Computed values

| Crystal | Space group | System | Method | Remark | Result |
|---|---|---|---|---|---|
| AsTe2 | P-3m1 | - | DFT-PBEsol | - | density of states within about 0.2 eV of the Fermi level 0.671 states/eV per atom |
| Mg3HfAu4 | P4/mmm | (110)-oriented surface, thickness t = 6.9 Å | DFT-PBEsol | - | density of states within about 0.2 eV of the Fermi level 0.564 states/eV per atom |
| CoPt5 | P-62m | (10-10)-oriented surface, thickness t = 4.1 Å | DFT-r2SCAN | doubtful | density of states within about 0.2 eV of the Fermi level 1.047 states/eV per atom; spin polarisation near the Fermi level -29.74 % |
| ScRu2Bi | Fm-3m | - | mBEEF | - | density of states within about 0.2 eV of the Fermi level 0.079 states/eV per atom |
| La3GeS2 | P-3m1 | - | optB86b-vdW | - | density of states within about 0.2 eV of the Fermi level 0.466 states/eV per atom |
| Hf2AlSi2 | Immm | (100)-oriented surface, thickness t = 9.6 Å | HISS | - | density of states within about 0.2 eV of the Fermi level 0.334 states/eV per atom |
| BaAg2Al | R-3m | (11-20)-oriented surface, thickness t = 11.4 Å | optB88-vdW | - | density of states within about 0.2 eV of the Fermi level 0.768 states/eV per atom |
| CoNi4 | I4/m | (110)-oriented surface, thickness t = 7.8 Å | DFT-HSE06 | - | density of states within about 0.2 eV of the Fermi level 0.296 states/eV per atom; spin polarisation near the Fermi level -14.46 %; largest spin moment on one atom 2.159 μB |
| YScAgCu | P4mm | (110)-oriented surface, thickness t = 11.9 Å | mTASK | - | density of states within about 0.2 eV of the Fermi level 0.636 states/eV per atom |
| L12 uranium trialuminide | - | - | DFT (LDA) | not the ground state | density of states within about 0.2 eV of the Fermi level 1.571 states/eV per atom; spin polarisation near the Fermi level 35.98 %; largest spin moment on one atom 1.723 μB |
| Pt2NiCu3 | - | slab cut parallel to the (001) plane, ~11 Å thick, indexed on the ordered crystal's axes, outermost Cu replaced by Co | DFT-r2SCAN | doubtful | density of states within about 0.2 eV of the Fermi level 0.831 states/eV per atom; spin polarisation near the Fermi level -49.25 % |
| TiV3 | Cmcm | - | MS1 | - | density of states within about 0.2 eV of the Fermi level 1.561 states/eV per atom |
| Pt2CuIn4 | R-3m | (11-20)-oriented surface, thickness t = 10.7 Å | r2SCAN+SOC | - | density of states within about 0.2 eV of the Fermi level 0.439 states/eV per atom |
| ditungsten trinitride | P63/mmc | - | r2SCAN+D3(BJ) | - | density of states within about 0.2 eV of the Fermi level 0.354 states/eV per atom |
| SbSe2 | R-3m | 2D form, 1L | r2SCAN-L | - | density of states within about 0.2 eV of the Fermi level 0.683 states/eV per atom |
| HgZnSeTe | Pmn21 | - | DFT (LDA) | - | density of states within about 0.2 eV of the Fermi level 0.018 states/eV per atom |